Crystal; Symmetry; System; Theory; Remark; Result; measured
SiH3SiH2SiH2 adsorbed on Ni/Si-terminated NiSi(111) precovered with 1.3 iPr-amd per nm²; -; 1.54 nm² cell, iPr-amd: N,N'-diisopropylacetamidinate; r²SCAN+rVV10//rev-vdW-DF2; the same calculation in rev-vdW-DF2 missed its lab check on clean surfaces; formation energy w.r.t. SiH₄(g) + H₂(g) -1.17 eV; -
germanium; -; point defect Tiᵢ, at the measured lattice, charge +2, spin 1, about C3v symmetry, nucleus: Ge with 4 Ge at 2.45 to 2.57 Å and 1 Ti at 2.83 Å, 2.83 Å from the atom with the most spin, mean of 3 alike; PBEsol on HSE06 geometries; the isotropic part lacks core polarization; "⁷³Ge Fermi contact hyperfine interaction 1.05 MHz; b(⁷³Ge) (hyperfine tensor with A∥ = a + 2b) -0.75 MHz"; -
hydrogen-covered AlN(0001̄); -; "reaction SiH2Cl2(g) + H* → SiH2Cl* + HCl(g) (exchange with a surface group; the molecule's Cl atom bonds to the surface group's H atom, and the rest of the molecule stays on the surface) at a surface N atom, H on three top atoms in four, 1.00 nm² cell"; transition-state theory on rev-vdW-DF2//r²SCAN+rVV10; "not checked against measurements; a higher saddle may lie on the way"; "log10 of the reaction rate per free site (s⁻¹) from the gas phase at 1 Torr and 1100 °C -4.0; log10 of the reaction rate per free site (s⁻¹) from the gas phase at 1 Torr and 1350 °C -3.0; log10 of the reaction rate per free site (s⁻¹) from the gas phase at 1 Torr and 1600 °C -2.2; log10(k/s⁻¹) from the adsorbed state at 1100 °C 2.8; log10(k/s⁻¹) from the adsorbed state at 1350 °C 4.5; log10(k/s⁻¹) from the adsorbed state at 1600 °C 5.8"; -
amorphous GaZnO_x (Ga/Zn = 1/1); -; "O atom (bonded to 2 Ga and 1 Zn; 3.47 Å from the defect) at interstitial H (charge -1; as H on metal; nearest metals Zn at 1.6 Å, Ga at 1.8 Å, Zn at 2.4 Å, Ga at 3.0 Å and Zn at 3.1 Å)"; LAK on r²SCAN geometries; "such values missed their lab check; a learned potential made the glass; usually not the lowest form at this charge"; electric quadrupole coupling constant C_Q of the O-17 nucleus 5.01 MHz; -
uncovered (111) face of copper; -; "N atom (in CH3N; bonded to C, and to 3 Cu of the surface) of the adsorbed product of the step NMe2* → NMe* + CH3* (earlier: NMe2 is adsorbed alone), coverage 1.14 per nm²"; r²SCAN ΔSCF on r²SCAN+rVV10 geometries; "its lab check passed, but had no case like this; the product may have lower forms"; N 1s core-level binding energy (CLBE, Fermi-level reference, aligned to one measured peak) 396.44 eV; -
bare rutile SnO₂(110); -; ordered monolayer of the carboxylic acid C7H6O2 (R-COOH → RCOO* + H*, R = phenyl, H* on a surface anion), 4.66 molecules per nm², 2 per cell; rev-vdW-DF2; "not checked against measurements; sensitive to the slab's thickness"; "per-molecule reaction energy ΔE_r (from the uncoated surface and gaseous reactant, ΔE_r < 0 favorable) -2.25 eV; SAM formation energy per area vs the unfunctionalized surface and gas-phase precursor (favorable when negative) -10.5 eV/nm²"; -
clean monoclinic HfO₂(1̄11) surface; -; "surface Hf atom (bonded to 6 O, and to Si of the adsorbate; 1.1 Å below the adsorbate-free surface's top heavy atom) beside the adsorbed product of the step SiCl3* → SiCl2* + Cl* (earlier: Si2Cl6 dissociates at its bond to SiCl3; SiCl3 = trichlorosilyl), coverage 0.76 per nm²"; HSE06 ΔSCF on r²SCAN+rVV10 geometries; "its lab check passed, but had no case like this; its calibration, in a metal, may not carry over; the product may have lower forms; less sure for a transition metal in a compound"; BE(Hf 4f7/2) relative to E_vac of the surface prior to adsorption (single-line experimental calibration) 21.55 eV; -
amorphous In-Ga-Zn oxide (In:Ga:Zn = 4:1:1); -; "O atom (of a hydroxyl; neighbours In at 2.09 Å (which has 5 O), In at 2.28 Å (6 O), In at 2.41 Å (6 O); H at 0.972 Å; 0.97 Å from the defect) at interstitial H (charge +1; as a hydroxyl; nearest metals In at 2.5 Å, In at 2.5 Å, In at 2.8 Å, In at 3.0 Å and In at 3.3 Å)"; LAK ΔSCF on r²SCAN geometries; "a learned potential made the glass; without the cell's charged background, about 0.2 eV higher per unit of positive charge"; oxygen 1s core-level binding energy minus its mean value in the film without defects 1.81 eV; -
interfacial N dangling bond backed by two Si and one Ga, with F added, in Si₃N₄ on the polar faces of GaN; -; 1.3 Å into the amorphous Si3N4 from interface 1, the Ga face, (0001), of GaN against Si3N4; HSE; "one site in one model; the glass itself may hold the carrier; a lower structure may be missing; the passivant also bonds to other atoms; the passivant doesn't stay bonded at the defect; the defect moves or rebonds away from this site; this method missed its lab check"; 0/-1 trap level above the GaN valence band edge 0.56 eV; -
theta-aluminum oxide; -; diffusion of O-site C via O vacancies, path: the lowest for long-range travel along one line, charge -2; DD-r²SCAN; "a rival form or path lies close; not checked against measurements"; "activation volume for migration (positive when the barrier increases with pressure) -3.3 Å³; dE_m/dε for in-plane biaxial strain, (001) plane (ε > 0 in tension) 264 meV/%; strain coefficient of the migration energy under uniaxial tension along [100] 201 meV/%"; -
amorphous SiO₂ surface with 4.1 OH groups per nm²; -; "band of the O-H stretch of hydrogen-bonded OH bonded to Si (the lower in wavenumber of 2 such; one mode per cell) at the reacting site before the step O-H* + SiMe3(OEt) → O-SiMe2(OEt)* + CH4, 1.5 nm² cell"; r²SCAN+rVV10; one small patch, and a learned potential made the glass; "mean bond length ⟨r⟩ of the stretching bonds 0.978 Å; bond-parallel Cartesian force constant k_∥ between the two bonded atoms 41.0 eV/Å²; H···O hydrogen bond distance 1.68 Å"; -
amorphous phase of InGaZnO₄ (270 K/ps quench); -; "hydroxyl's O at interstitial H (charge -1; with two electrons trapped on metals)"; r²SCAN ΔSCF; "a learned potential made the glass; without the cell's charged background, about 0.2 eV higher per unit of positive charge; some sites may ionize in a larger cell; some sites aren't minima in HSE06; most sites include a lasting rearrangement of the glass; most sites are probably less stable than at charge +1"; chemical shift of the O 1s binding energy with respect to its average in the defect-free film, averaged over the 5 O atoms bound to 1 In and 2 Zn 1.25 eV; -
Pd segregated to the coincidence interface between Cu(111) and C-terminated 3C-SiC(1̄1̄1̄); -; most stable site, one solute atom per 0.72 nm², matched at 13:9 surface cells, rotated by 13.9°, SiC strained by -1.4% and -1.4%; r²SCAN; an idealized interface, with no sites tried inside the SiC; "minimum Pd-Cu distance from the solute 2.53 Å; net atomic charge of the Pd solute (Bader) -0.44 e; local magnetic moment of the Pd solute from Hirshfeld analysis 0.00 Bohr magnetons; atomic volume of the Pd solute (Voronoi) 11.9 Å³"; -
reaction IrCp(CO)2* → IrCp(CO)* + CO* on Ir(111) precovered with 5.6 NH per nm²; -; 1.61 nm² cell; optB88-vdW//rev-vdW-DF2; "the same calculation in rev-vdW-DF2 missed its lab check on clean surfaces' barriers; the layer has a lower arrangement that the search missed; counts from the reactant's rearranged layer; the top may be too high, as its layer is in a higher form than the reactant's; the search may have missed a lower arrangement of the layer"; transition-state level on the energy profile, with the gas-phase reactant as zero -1.82 eV; -
Pt; Fm-3m; (335) surface, unreconstructed, vicinal to (111); LDA on rescaled PBEsol geometries; not checked against measurements; electron work function 5.9 eV; Pt (Fm-3m): work function = 5.7 eV
pseudomorphic Al0.25Ga0.75N on GaN(0001); -; "N vacancy (charge -1; 1.6 Å into the GaN from the interface at the Ga face (0001) of GaN; nearest its centre are Ga at 1.8 Å, Ga at 1.8 Å and Ga at 1.8 Å) in a stack"; PBEsol on HSE06 geometries; "atoms' shifts narrowly missed their lab check; one small model of the interface; the alloy is an ordered stand-in"; "defect-induced ΔE_B(Ga 2p) (initial state, averaged over 3 atoms 1.8 Å from the defect center, lower of 2 distinct values there) -0.30 eV; defect-induced initial-state Ga 2p binding-energy shift for one atom 1.8 Å from the defect center (higher-valued of 2 site types at that distance) -0.25 eV; defect-induced initial-state N 1s binding-energy shift averaged over 3 atoms 3.0 Å from the defect center -0.19 eV; defect-induced initial-state N 1s binding-energy shift averaged over 2 atoms 3.1 Å from the defect center -0.26 eV; initial-state Ga 2p BE with the defect minus that without it, for one atom 3.2 Å from the defect center -0.38 eV; defect-induced initial-state N 1s binding-energy shift averaged over 2 atoms 3.2 Å from the defect center -0.43 eV"; -
aqueous conversion of [Hf(HPO4)2(OH)(H2O)2]⁻ (pentagonal bipyramidal, singlet, ligand bound by 4 phosphoryl O, protonated at phosphoryl O ×2) to [Hf(HPO4)(H2PO4)(OH)2(H2O)3]⁻ (pentagonal bipyramidal, singlet, ligand bound by 2 phosphoryl O, protonated at phosphoryl O ×3); -; "balanced by liquid water; ligand, in any protonation state: phosphate"; ωB97M-V/SMD//B3LYP-D4 with 12 explicit outer waters and a learned potential's vibrations; "not checked against measurements; unsure by about 10 kJ/mol"; standard free energy change ΔG° at 25 °C 12.0 kJ/mol; -
aqueous cleavage of the Si-O bond of SiH(SiH3)2-OH (a cluster model of silicon) by acid hydrolysis with H3O⁺; -; 3 further explicit waters, etchant at 1 mol/L, associative path; DLPNO-CCSD(T)/CBS//B3LYP-D4 plus ωB97M-V/SMD solvation; "this method missed its lab check; probably too high, as the hydronium must stay beside the bond"; "complexation free energy at 25 °C (reactant complex minus separated reactants) 30.3 kJ/mol; free energy of TS1 (Si–O formation with H transfer) relative to the isolated reactants at 25 °C 61.7 kJ/mol; free energy ΔG of the reaction intermediate referenced to infinitely separated reactants (adduct, 25 °C) 49.6 kJ/mol; relative Gibbs energy of TS2 (Si-O cleavage and H transfer, 25 °C, separated reactants = 0) 62.0 kJ/mol; G_rel of the product complex (25 °C, reference: infinitely separated reactants) 32.0 kJ/mol"; -
magnesium cluster (n = 3) on a bare theta-phase TaN(0001) substrate with an tantalum-terminated surface; -; lowest form found, unreacted with the surface; r²SCAN+rVV10; "this method missed its lab check; the program warned about an electronic state; the slab's magnetism may be an artefact"; "energy gain per atom on clustering of isolated adatoms (positive if clustering is favorable) -0.14 eV; detachment energy of one atom to an isolated adatom -0.17 eV; E/atom above the bulk metal -0.69 eV; binding energy per atom relative to free atoms (positive = bound) 2.50 eV"; -
rutile titanium dioxide; P4₂/mnm; point defect Cr_Ti, net spin 1 μB at charge +1 and 2 μB at charge 0; HSE; depends on the cell's size; "ΔQ (+1/0) 3.55 amu^½ Å; peak atomic displacement for the +1/0 charge-state pair 0.13 Å"; -
the aqueous cleavage of the Si-O bond of Si(CH3)(OH)2-OSi(OH)3 (a cluster model of a low-k organosilicate) by H2PO4⁻; -; 3 further explicit waters, etchant at 1 mol/L, associative path; LC-ωPBE-D3(BJ)/SMD//B3LYP-D4; this method missed its lab check; "complexation free energy at 25 °C (reactant complex minus separated reactants) -11.9 kJ/mol; first transition-state free energy referenced to the reactants at infinite separation (silicon–oxygen bond formation, 25 °C) 54.5 kJ/mol; free energy ΔG of the reaction intermediate referenced to infinitely separated reactants (adduct, 25 °C) 51.4 kJ/mol; relative Gibbs energy of TS2 (Si-O cleavage and H transfer, 25 °C, separated reactants = 0) 67.2 kJ/mol; G_rel of the product complex (25 °C, reference: infinitely separated reactants) -4.0 kJ/mol"; -
cubic diamond (carbon); -; point defect Tc_C, charge 0, spin 1/2, about D2d symmetry, nucleus: Tc with 12 C at 1.83 to 2.59 Å, part of the defect and with the most spin; r²SCAN on HSE06 geometries; -; net unpaired spin inside the atomic Voronoi polyhedron 0.763 electrons; -
MoF₆(a) → MoF₅(a) + F(a) on Si-terminated t-MoSi₂(112) predosed to a coverage of 6.5 Cl atoms/nm²; -; 1.24 nm² cell; harmonic transition-state theory on r²SCAN+rVV10//rev-vdW-DF2; "the same calculation in rev-vdW-DF2 missed its lab check on clean surfaces' barriers; the surface itself rearranges; the layer rearranges into a higher form than its reference, and a lower one may exist; may include a further rebuilding of the surface; any barrier to entering the layer is left out; may be too fast, as any rise to the separated fragments isn't counted"; common logarithm of the reaction probability per surface collision from the gas phase at 300 °C, layer blocking not included 0.0; -
Al7BN8; Cm; Pt on Al's site, an ordered alloy, on the 4b site with 4 N neighbours at a mean 1.90 Å; r²SCAN with HSE06 band edges; -; lower end of the stable charge-state range -3 e; -
4H-silicon carbide; -; vanadium replacing Si paired with F replacing C, 4H polytype, charge -1, spin 3/2, on the hexagonal site of Si and the quasi-cubic site of C, about Cs symmetry; DD-PBE0 on HSE06 geometries; -; "total spin-up minus spin-down population of the C atoms 0.23 electrons; total spin-up minus spin-down population of the F atoms 0.07 electrons; total spin-up minus spin-down population of the Si atoms 0.51 electrons; total spin-up minus spin-down population of the V atoms 2.18 electrons"; -
amorphous In-Ga-Zn oxide (In:Ga:Zn = 1:2:1); -; "Zn atom (bonded to 4 O; to 5 O without the defect; 2.42 Å from the defect) at an O vacancy (charge +2; the missing O was bonded to 1 In, 2 Ga and 1 Zn; nearest metals In at 2.2 Å, Ga at 2.3 Å, Ga at 2.3 Å, Zn at 2.4 Å and Ga at 3.2 Å)"; LAK on r²SCAN geometries; "such values missed their lab check; a learned potential made the glass; includes a lasting rearrangement of the glass"; QCC C_Q for Zn-67 -23.5 MHz; -
Ta₄N₃; I4/mmm; point defect Cd_Ta, vacancy-ordered rock-salt structure, the lowest of the inequivalent sites; RPBE on r²SCAN geometries; not checked against measurements; Cd impurity formation energy, referenced to bulk Cd and bulk Ta 2.97 eV; -
MgZnO2; Pmc21; Cd on Mg's site, an ordered alloy; HSE; -; sole stable charge state 0.00 e; -
reaction N2H4* → 2 NH2* on Ru(0001) precovered with 3.1 Me-amd per nm²; -; 1.59 nm² cell, Me-amd: N,N'-dimethylacetamidinate; harmonic transition-state theory on RPBE//rev-vdW-DF2; -; log10 of the reverse rate constant in s⁻¹ at 300 °C, per site at unit coverages -11.3; -
aqueous half-reaction [Cu(NH3)5(H2O)]³⁺ + e⁻ ⇌ [Cu(NH3)5]²⁺ + H2O; -; -; PBE0-D3(BJ)/SMD//B3LYP-D4 with no outer waters and a literature proton hydration energy; "the same calculation in ωB97M-V/SMD missed its lab check; the method's mean absolute error on like measurements is 0.38 V"; standard-state reduction potential referenced to SHE 2.21 V; -
amorphous indium gallium zinc oxide with an atomic ratio of In:Ga:Zn = 2:1:1; -; "O atom (neighbours In at 2.08 Å (which has 5 O), In at 2.10 Å (4 O), In at 2.27 Å (4 O), In at 2.30 Å (5 O); 2.69 Å from the defect) at an O vacancy (charge 0; the missing O was bonded to 3 In and 1 Zn; nearest metals Zn at 1.5 Å, In at 2.1 Å, In at 2.1 Å, In at 2.6 Å and In at 3.5 Å)"; r²SCAN; "such values missed their lab check; a learned potential made the glass; it may ionize in a larger cell; the sign means little, as η is near 1"; "electric quadrupole coupling constant C_Q of the O-17 nucleus -2.21 MHz; η (EFG) 1"; -
monoclinic (P21/c) HfO₂ with V on 12.5% of cation sites and N on 6.25% of anion sites; -; stress-free, one quasi-random Hf28V4O60N4 cell; HSE; not checked against measurements; calculated band gap (counting any defect levels) 3.6 eV; -